r²SCAN-D4/SMD//B3LYP-D4 predicts that the scission of the germanium–oxygen bond in Ge(OH)3-OSiH3 (a molecular model for the oxide of SiGe) by H3PO4 in water (1 extra explicit H2O, 1 M etchant, associative mechanism) (remark: this method missed its lab check) has a Gibbs energy barrier at 25 °C (largest rise from the reactants or any minimum reached first) of 34.8 kJ/mol and a log10 of the Eyring rate per bond in s⁻¹ (25 °C, 1 mol/L of etchant) of 6.7.
DFT (r2SCAN) predicts that a nearest-neighbor As(N)–B(Ga) pair in wurtzite gallium nitride (space group P63mc) (charge +2, C1 symmetry, local vibrational mode: the 5th highest of 8, mainly a stretch of As-B, in a phonon gap) has a share of the mode's kinetic energy (on an N 1.54 Å from the defect's B) of 0.35, a share of the mode's kinetic energy (on the defect's B) of 0.30, a share of the mode's kinetic energy (on an N 1.55 Å from the defect's B) of 0.12, a share of the mode's kinetic energy (on an N 1.53 Å from the defect's B) of 0.07 and an angle of the motion from the c axis (for the defect's B) of 64 degrees.
RPBE predicts that B diffusion along the Σ7 (321)[-111] symmetric tilt grain boundary in bcc W (remark: the same calculation in r2SCAN missed its lab check) has an activation energy including any defect formation (along [-111]) of 0.83 eV, an activation energy including any defect formation (along [1-45]) of 4.13 eV, an activation energy in the easiest direction minus the bulk's of -0.74 eV and an activation energy in the easiest direction minus the bulk's, plus the segregation energy of -3.95 eV.
PBEsol on r²SCAN geometries predicts that solute Ag atoms in zirconium carbide (space group Fm-3m) (element-rich limits at μ_i = μ_i(pure element) or where a vacancy formation energy reaches zero, other compounds neglected) (remark: the same calculation in r2SCAN missed its lab check; this route is in doubt) has an equilibrium activation energy of diffusion by Zr vacancies, from its most stable site (Zr-rich) of 11.59 eV and an equilibrium activation energy of diffusion by Zr vacancies, from its most stable site (C-rich) of 8.69 eV.
DD-r²SCAN predicts that Os(Al) in wurtzite aluminum nitride (space group P63mc) (net magnetization 2 μB (q = +3), 1 μB (q = +2)) has a transition level above valence band (+3/+2) of 0.97 eV and a transition level below conduction band (+3/+2) of 5.68 eV.
r²SCAN+rVV10//rev-vdW-DF2 predicts that conversion of the ring species cyclo[CCCH2CHCCHCH2CH]* to cyclo[CCCHCH2CHCCHCH]* with release of H* onto Pt(111) (remark: the same calculation in rev-vdW-DF2 missed its lab check) has an activation barrier from the adsorbed reactant of 1.10 eV.
DFT (r2SCAN) predicts that a nearest-neighbor Mg(In)–Si(In) pair in ZB indium phosphide (charge 0, Cs symmetry, local vibrational mode: the 8th highest of 12 found about its light atoms, in a phonon gap) (remark: its lab check passed, but had no case like this; further local modes may be missing) has a harmonic wavenumber of 226 cm-1, a harmonic wavenumber (³⁰Si in place of ²⁸Si at the defect's Si) of 225 cm-1 and a harmonic wavenumber (²⁶Mg in place of ²⁴Mg at the defect's Mg) of 224 cm-1.
RPBE//r²SCAN+rVV10 gives the reaction Br(g) → Br(surface) on initially bare GaAs(110), after adsorbing 1.5 Br per nm² (1.35 nm² cell) (remark: r2SCAN+rVV10 missed its lab check on metals) a mean reaction energy (from zero up to this coverage) of -2.12 eV.
rev-vdW-DF2 predicts that the surface reaction HCOOH_ads → HCOO_ads + H_ads on Mo(321) with 3.6 × 10¹⁴ cm⁻² of preadsorbed N(CH3)2 (supercell area of 1.11 nm²) (remark: this method missed its lab check on clean surfaces' barriers) has an activation barrier from the adsorbed reactant of 0.49 eV, a reverse activation barrier from the separately adsorbed products of 1.92 eV and an energy of the transition state less that on the clean surface, both relative to the gas of 0.16 eV.
hybrid DFT (HSE06) predicts that a nearest-neighbor N(O)–Ti(In) pair in cubic indium oxide (charge +3, spin 1/2, on the In site with 6 O at a mean 2.19 Å, about C1 symmetry, nucleus: N with 1 O at 1.34 Å, 1 Ti at 1.97 Å and 1 In at 2.52 Å, part of the defect and with the most spin) has a principal ¹⁴N hyperfine value (smallest in size) of -7.85 MHz, a principal ¹⁴N hyperfine value (middle in size) of -12.6 MHz, a principal ¹⁴N hyperfine value (largest in size) of 86.9 MHz and a core-polarization part of the isotropic ¹⁴N hyperfine coupling of -33.2 MHz.
rev-vdW-DF2 predicts that the reaction Ru(cymene)(tmm)* → Ru(cyclo[C(CH(CH3)2)CHCHC(CH2)CHCH])(tmm)* + H* on Ru(0001) precovered with 1.9 tmm per nm² (1.59 nm² cell, cymene: p-cymene, tmm: trimethylenemethane) (remark: this method missed its lab check on clean surfaces' barriers; the barrier may be too high, as the path starts above the reactants' lowest state; it binds differently on the clean surface) has an energy of the transition state less that on the clean surface, both relative to the gas of 1.17 eV.
r²SCAN molecular dynamics predicts that a PKA on the Ga sublattice of gallium antimonide (space group F-43m) (primary knock-on atom with 4 bonds to Sb, given 15.7 eV of kinetic energy along [-1 -0.72 0.65], 11° from head-on with a bonded neighbor, aimed 0.5 Å wide of the Sb atom 2.6 Å ahead, one 144-atom simulation at 0 K) (remark: the pseudopotentials are a few % off in the closest collision) has a potential energy over the perfect crystal's (at 651.74 fs) of 10.35 eV.
r²SCAN+rVV10 predicts that a ferroelectric Pca2_1 Hf0.5Zr0.5O2(001) film sandwiched between Mo(110) electrodes under short-circuit conditions (8 cation planes, ordered alloy, bcc Mo strained to the film, abrupt single-domain model, polarization relative to cubic fluorite, pointing from bottom to top, one extra H atom between cation planes 5 and 6 from the bottom, one per 79 Å², neutral cell) (remark: not checked against measurements) has a number of electrons that the defect gives the bottom electrode's own atoms (Bader) of 0.08, a number of electrons that the defect gives the top electrode's own atoms (Bader) of 0.21 and a Bader charge of the added H of 0.59 e.
G0W0@ωB97X-D3(BJ)//ωB97X-D3(BJ) predicts that gaseous ScOCl (name: chlorooxoscandium) (remark: not checked against measurements) has a binding energy of occupied level 7 (counted from the highest, with levels of like energy grouped) of 25.8 eV and a binding energy of occupied level 8 (counted from the highest, with levels of like energy grouped) of 39.1 eV.
rev-vdW-DF2 predicts that HCl* decomposition into Cl* + H* on aluminum/iridium-terminated IrAl(110) with 7.8 Cl per nm² already adsorbed (supercell area of 1.02 nm²) (remark: this method missed its lab check on clean surfaces' barriers; the layer rearranges into a higher form than its reference, and a lower one may exist; the barrier may be too high, as the path starts above the reactants' lowest state) has a reverse activation barrier from the separately adsorbed products of 0.79 eV.
DFT (r2SCAN) predicts that a Zn atom (bonded to 4 O; 3.65 Å from the defect) at interstitial H (charge +1; as a hydroxyl; nearest metals Zn at 2.3 Å, In at 2.5 Å, In at 2.5 Å, In at 2.7 Å and In at 2.8 Å) in indium zinc oxide (amorphous, 1 In per 3 Zn) (remark: such values missed their lab check; a learned potential made the glass) has a quadrupole coupling C_Q of ⁶⁷Zn of -5.9 MHz and a field-gradient asymmetry η of 0.87.
ωB97M-V/SMD//B3LYP-D4 predicts that the aqueous oxidation of the Si-Si bond of Si(OH)3-Si(OH)3 (a cluster model of silicon) by peracetic acid (explicit solvation by 3 extra waters, 1 molar etchant, oxidation in more than one elementary step) (remark: this method missed its lab check; the change with temperature is unreliable) has a Gibbs energy barrier at 80 °C (largest rise from the reactants or any minimum reached first) of 100.3 kJ/mol and a log10 of the Eyring rate per bond in s⁻¹ (80 °C, 1 mol/L of etchant) of -2.0.
r²SCAN+rVV10 predicts that a (110)-stacked superlattice of perovskite-structured SrTiO3 and SrHfO3 (1/3 cation-layer stacking, stress-free) (remark: not checked against measurements) has an energy relative to 0.25 perovskite SrTiO3 + 0.75 perovskite SrHfO3 of 50.8 meV per formula unit.
r²SCAN ΔSCF predicts that a Zn atom (with a share of the trapped electrons; neighbours O at 1.95 and 1.95 Å; nearest metal In at 2.60 Å; 4.07 Å from the defect) at interstitial H (charge -1; as a hydroxyl; nearest metals Zn at 2.5 Å, Zn at 2.5 Å, Zn at 2.6 Å, Zn at 2.7 Å and In at 2.9 Å) in indium zinc oxide (amorphous, 1 In per 5 Zn) (remark: not checked against measurements; a learned potential made the glass; it may ionize in a larger cell; metals trap two of the electrons, and in HSE06 such forms are almost never as stable as charge +1; includes a lasting rearrangement of the glass; without the cell's charged background, about 0.2 eV higher per unit of positive charge) has a core-level Zn 2p binding-energy shift (relative to its element's mean in the defect-free film) of 0.16 eV.
TASK predicts that V_O near the HfO2/Ge(001) interface (depth 2.3 Å in a-HfO2 from interface 2, the lower face of Ge(001), with 3 Hf nearest neighbours) (remark: one site in one model; shallow levels aren't counted; a lower structure may be missing) has a stable charge across the gap of Ge of 2 e.
PBEsol ΔSCF on r²SCAN+rVV10 geometries predicts that a C atom (in C12H29N3Ta; bonded to 3 H and C; C-C 1.53 Å) of reacted Ta(NtBu)(NEt2)3 (split into C12H29N3Ta (on O and Zr) and C4H10N (on Zr)) on clean monoclinic ZrO2(-111) slab (adsorbed at a surface density of 0.56 × 10¹⁴ per cm²) (remark: its lab check passed, but had no case like this; other products may be lower) has a core-level C 1s binding energy (from the vacuum level of the adsorbate-free surface, calibrated to one measured line) of 289.59 eV.
r²SCAN+rVV10 gives HfO2 (polar orthorhombic Pca2₁) doped with La on 6.25% of the cation sublattice and charge-balanced by vacancies on 1.56% of O sites (+1% biaxial strain relative to the polar phase's (111) plane, lowest-energy orientation for this phase, one Hf30La2O63 SQS cell) (remark: not checked against measurements) a shortest edge of the pseudocubic cell of 5.066 Å, a middle edge of the pseudocubic cell of 5.109 Å and a longest edge of the pseudocubic cell of 5.284 Å.
r²SCAN+rVV10 predicts that the antipolar Pbca phase of Hf0.5Zr0.5O2 with Al substituted on 12.5% of the cation sites and 3.12% of the O sites vacant for charge compensation (+2% biaxial strain relative to the polar phase's (111) plane, lowest-energy orientation for this phase, one Hf14Zr14Al4O62 SQS cell) (remark: not checked against measurements) has a computed band gap (counting any defect levels) of 4.3 eV.
PBE0-D4//rev-vdW-DF2 predicts that solid Fe(C5H4Cl)2 (C5H4Cl has SMILES Clc1cc[cH-]c1) (C2/c phase, molecular solid, 2 formula units in each primitive cell) (remark: the same calculation in rev-vdW-DF2 missed its lab check on differences between like compounds; melting and decomposition are ignored; this method overstates metal-organics' vapor pressures, on average over tenfold) has a log10 of the vapor pressure in Pa (25 °C) of 1.3, a log10 of the vapor pressure in Pa (50 °C) of 2.4, a log10 of the vapor pressure in Pa (100 °C) of 4.2, a log10 of the vapor pressure in Pa (150 °C) of 5.6 and a sublimation temperature at a vapor pressure of 1 Torr of 316 K.
DFT (PBEsol) gives Re_6 on clean rutile TiO2(110) (lowest total energy among the structures sampled, no cluster-surface reaction) (remark: the same calculation in r2SCAN+rVV10 missed its lab check; a cluster reacted with the surface in this method; depends on the slab's thickness) an energy per atom relative to the bulk metal of 2.59 eV, a binding energy per atom against free atoms (positive if bound) of 6.20 eV and an energy to split into adsorbed clusters of 3 and 3 atoms of 4.02 eV.
TASK predicts that interstitial O near the interface of Al2SiO5 on GaN(0001) (0.0 Å into the amorphous Al2SiO5 from interface 2, the N face, (000-1), of GaN against Al2SiO5, bonded to 1 Al + 3 Ga at charge +2, bonded to 1 Ga + 2 Si at charge -2) (remark: one site in one model; shallow levels aren't counted; includes a wider rearrangement of the stack; the defect moves or rebonds away from this site; its depth differs with its charge) has a stable charge with the Fermi level at the VBM of GaN of 2 e and a stable charge with the Fermi level at the CBM of GaN of -2 e.
RPBE//r²SCAN+rVV10 predicts that the etch step (*O)2Si(OH)2 + H2O(g) → (*O)Si(OH)3 + *OH (H2O breaking the Si-O back bond, with a neighbouring group of the surface as the proton's relay; once the site has reacted with 1 H2O) on amorphous Si2N2O terminated with 1.7 NH2, 3.4 OH and 3.4 NH groups per nm² (initial d(Si-O) = 1.60, 1.63, 1.63, 1.63 Å at the reacting Si, 1.63 Å bond broken, cell area 1.18 nm²) (remark: not checked against measurements; its edge-sharing tetrahedra may be unusually reactive; one patch of a glass that a learned potential made; one site of one small amorphous model; the surface is metastable, as it has a lower form) has a reaction energy (from the separated reactants to the product) of -0.18 eV.
DFT (r2SCAN) gives an O atom (bonded to 2 In and 2 Zn; 3.51 Å from the defect) at interstitial H (charge -1; as a hydroxyl; nearest metals Zn at 2.5 Å, Zn at 2.6 Å, In at 2.7 Å, In at 2.8 Å and In at 3.1 Å) in amorphous In-Ga-Zn-O (In:Ga:Zn = 1:3:6) (remark: such values missed their lab check; a learned potential made the glass; metals trap two of the electrons, and in HSE06 such forms are almost never as stable as charge +1) a quadrupole coupling C_Q of ¹⁷O of 3.32 MHz and a field-gradient asymmetry η of 0.23.
ωB97X-D3(BJ) predicts that gaseous Ni(SiHCl2)Cl has a dipole moment of 3.37 D.
rev-vdW-DF2 predicts that the dissociation of adsorbed N2H4 into adsorbed NH2NH and H on Ir(111) at an EtCp precoverage of 1.9 nm⁻² (supercell area of 1.61 nm²) (remark: not checked against measurements) has a reaction energy (each species adsorbed separately) of -0.08 eV.
DFT (r2SCAN) gives an O atom (bonded to 2 In and 1 Ga; to 2 In and 2 Ga without the defect; 1.68 Å from the defect) at interstitial H (charge +1; as a hydroxyl; nearest metals Ga at 2.5 Å, In at 2.7 Å, In at 2.7 Å, Ga at 2.8 Å and In at 3.1 Å) in amorphous In-Ga oxide (In:Ga = 1:1) (remark: not checked against measurements; a learned potential made the glass; without the cell's charged background, about 0.2 eV higher per unit of positive charge; with the core hole its sign may differ) an initial-state O 1s binding-energy shift (relative to its element's mean in the defect-free film) of -0.36 eV and an initial-state O 1s binding-energy shift (relative to the same atom without the defect) of 0.04 eV.
PBEsol ΔSCF on r²SCAN+rVV10 geometries predicts that a Si atom (in C3H10NSi; bonded to N and 3 C) of the adsorbed product of the step SiMe3(NHSiMe3) → SiMe3* + NHSiMe3* on bare TiN (100) substrate (adsorbed at a surface density of 0.86 × 10¹⁴ per cm²) (remark: not checked against measurements; the program warned about the relaxation's electronic state; the product may have lower forms; the hole is probably overscreened in this small cell) has a core-level Si 2p3/2 binding-energy shift (relative to Si bonded to N and 3 C in gaseous SiMe3(NHSiMe3), after adding the adsorbate-free surface's work function) of -1.83 eV.